Q: What does r²SCAN+rVV10 give for the reaction H2O(g) → O(surface) + H2(g) on O-covered W(110) at a coverage of 28.3 O atoms/nm², starting from the clean surface (periodic surface cell, 0.85 nm² in area) (remark: this method missed its lab check; a rebuilt layer, which a real surface needn't reach)?
A: The average ΔE of reaction over the coverage range from zero to the present coverage is -1.02 eV.

Q: What does RPBE//r²SCAN+rVV10 give for the reaction H(surface) + 1/2 I2(g) → I(surface) + 1/2 H2(g) on Si0.5Ge0.5(100)-(2×1), with one H on each dimer atom, after replacing 4.9 H per nm² by I (1.23 nm² cell) (remark: r2SCAN+rVV10 missed its lab check on metals; one random arrangement of the alloy)?
A: The average ΔE of reaction over the coverage range from zero to the present coverage is -0.64 eV.

Task: estimate the RPBE//r²SCAN+rVV10 result for the reaction O(surface) + Br2(g) → 2 Br(surface) + 1/2 O2(g) on initially bare monoclinic ZrO2(-111), after replacing 1.5 O per nm² by 2 Br each (1.33 nm² cell) (remark: not checked against measurements).
Answer: average ΔE of reaction over the coverage range from zero to the present coverage 0.17 eV

Task: estimate the rev-vdW-DF2//r²SCAN+rVV10 result for the reaction 1/2 F2(g) → F(surface) on Mo(110)-(2×1)-O (0.5 ML, threefold hollow sites) after adsorption of 14.3 F atoms/nm² (periodic surface cell, 1.12 nm² in area) (remark: r2SCAN+rVV10 missed its lab check; a rebuilt layer, which a real surface needn't reach).
Answer: average ΔE of reaction over the coverage range from zero to the present coverage -3.34 eV and ΔE_r averaged over the coverage interval starting at 10.7 nm⁻² and ending at this coverage -3.10 eV